Computed values

compound & case & theory & remark & result \\
\hline
amorphous HfO$_{2}$ surface bearing 6.7 OH groups per nm² & (tert-butyl)phosphine adsorbed, 1.19 nm² of surface per supercell & transition-state theory on rev-vdW-DF2//r2SCAN+rVV10 & not checked against measurements; one patch of a glass that a learned potential made & Arrhenius activation energy of molecular desorption (250 °C) 0.76 eV; log10 of the rate constant of molecular desorption in s⁻¹ (150 °C) 7.9; log10 of the rate constant of molecular desorption in s⁻¹ (250 °C) 9.6; log10 of the rate constant of molecular desorption in s⁻¹ (350 °C) 10.8; log10 of the rate constant of molecular desorption in s⁻¹ (450 °C) 11.6 \\
SiO$_{2}$/relaxed Si$_{0.5}$Ge$_{0.5}$(001) & model's 4 Ge atoms bonded to two Si, one Ge and one H in the Si0.5Ge0.5 in a stack & PBEsol on HSE06 geometries & atoms' shifts narrowly missed their lab check; one small model of the interface; the alloy is an ordered stand-in & mean initial-state Ge 2p binding-energy shift (relative to the mean line inside the Si0.5Ge0.5) -0.13 eV; lowest initial-state Ge 2p binding-energy shift (relative to the mean line inside the Si0.5Ge0.5) -0.30 eV; highest initial-state Ge 2p binding-energy shift (relative to the mean line inside the Si0.5Ge0.5) -0.04 eV \\
surface reaction CHCHCH* → CHCHC* + H* on the Ni-terminated δ-Ni$_{2}$Si(100) surface (axes b < a < c) & - & r2SCAN+rVV10//rev-vdW-DF2 & the same calculation in rev-vdW-DF2 missed its lab check & activation barrier from the adsorbed reactant 0.62 eV \\
P4mm BaTiO$_{3}$(001) ferroelectric capacitor with IrO$_{2}$-terminated SrIrO$_{3}$(001) top and bottom electrodes in short circuit & 17 cation planes thick, ending in BaO, cubic perovskite SrIrO3 strained to fit the film, abrupt single-domain model, planes counted from the interface that the polarization points away from & r2SCAN+rVV10 & not checked against measurements & density of states at the Fermi level in cation plane 7 2.6e-07 per eV per cation; density of states at the Fermi level in cation plane 8 3.2e-07 per eV per cation; density of states at the Fermi level in cation plane 9 2.8e-08 per eV per cation; density of states at the Fermi level in cation plane 10 1.9e-06 per eV per cation; density of states at the Fermi level in cation plane 11 3.1e-07 per eV per cation; density of states at the Fermi level in cation plane 12 3.3e-05 per eV per cation \\
IrH(CO)$_{2}$(ads) → Ir(CO)$_{2}$(ads) + H(ads) on the Ir(111) surface & - & rev-vdW-DF2 & this method missed its lab check & activation barrier from the adsorbed reactant 0.18 eV \\
C$_{2}$H$_{6}$(ads) → C$_{2}$H$_{5}$(ads) + H(ads) on the Mo(321) surface & - & optB88-vdW//rev-vdW-DF2 & not checked against measurements & reaction energy (each species adsorbed separately) -0.85 eV \\
gas-phase reaction Ta(NEt)(OMe)3 → Ta(NEt)(OMe)2 + OMe & - & ωB97M(2)//PBE0-D3(BJ) & not checked against measurements & bond dissociation enthalpy at 298 K 471.3 kJ/mol \\
zinc interstitial in amorphous Ta$_{2}$N & initially placed in the largest voids and relaxed, averaged over sites & r2SCAN & this method missed its lab check; a learned potential made the glass; the glass settled further at some sites; other atoms move most in some hops; single hops understate the barrier to diffusion & barrier of the easiest single hop 2.09 eV; solution energy at the easiest hop's saddle (against bulk Zn) 2.20 eV \\
substitutional N on the O site in amorphous In-Ga-O (In:Ga = 1:2) & at an O site originally bonded to Ga at 1.79 Å, Ga at 1.83 Å & HSE06 & a learned potential made the glass; not checked against measurements, and a related check on crystals missed; one site in one model & transition level above valence band (+1/-1) 2.13 eV \\
the reaction BC* → B* + C* on Al-terminated θ-CuAl2(001) & - & optB88-vdW//rev-vdW-DF2 & the same calculation in rev-vdW-DF2 missed its lab check; the saddle has no imaginary mode on a rigid slab; the barrier may be too low, as DFT didn't follow the whole path & activation barrier from the adsorbed reactant 1.84 eV \\
reaction RuO(PhEt)* → RuO* + PhEt* on Ru(10-11) & PhEt: ethylbenzene & r2SCAN+rVV10//rev-vdW-DF2 & the same calculation in rev-vdW-DF2 missed its lab check & activation barrier from the adsorbed reactant 0.31 eV \\
N on O's site in amorphous In-Ga-Zn oxide (In:Ga:Zn = 3:1:1) & at an O site originally bonded to Ga at 1.85 Å, Ga at 1.95 Å, In at 2.16 Å & HSE06 (relaxed in HSE06) & a learned potential made the glass; not checked against measurements, and a related check on crystals missed; one site in one model & effective correlation energy U 0.19 eV \\